First-principles data

Calculations on AlSbSiO6 (No. 102) with DD-r²SCANH with spin-orbit coupling yield a theoretical bandgap of 6.21 eV.
With hybrid DFT (HSE06), we obtain for AgAuSc2O4 (P2/c) a theoretical bandgap of 3.31 eV.